Calculated properties

When one He atom captured by the V monovacancy in vanadium disilicide (space group P6222) (He adjacent to 10 Si and 4 V) is calculated with RPBE on rescaled r2SCAN geometries (remark: not checked against measurements), the binding energy of interstitial He to the vacancy (positive if they attract, without zero-point energy) is 3.64 eV and the binding energy of interstitial He to the vacancy (positive if they attract, with zero-point energy from r2SCAN) is 3.65 eV.

When helium trapped by the silicon vacancy in ruthenium monosilicide (space group Pm-3m) (He adjacent to 8 Ru and 6 Si) is calculated with r2SCAN+rVV10 on rescaled r2SCAN geometries (remark: not checked against measurements), the binding energy of interstitial He to the vacancy (positive if they attract, without zero-point energy) is 4.61 eV and the binding energy of interstitial He to the vacancy (positive if they attract, with zero-point energy from r2SCAN) is 4.64 eV.

When helium trapped by the titanium vacancy in dititanium nitride (space group P42/mnm) (He at a site neighboring 3 N) is calculated with RPBE on rescaled r2SCAN geometries (remark: not checked against measurements), the binding energy of interstitial He to the vacancy (positive if they attract, without zero-point energy) is 1.91 eV and the binding energy of interstitial He to the vacancy (positive if they attract, with zero-point energy from r2SCAN) is 1.88 eV.

When vacancy-trapped helium in cobalt (space group P63/mmc) (ferromagnetic, He with 12 Co neighbors) is calculated with r2SCAN on rescaled RPBE geometries (remark: not checked against measurements; this functional tends to overestimate metals' moments), the binding energy of interstitial He to the vacancy (positive if they attract, without zero-point energy) is 2.33 eV and the binding energy of interstitial He to the vacancy (positive if they attract, with zero-point energy from RPBE) is 2.35 eV.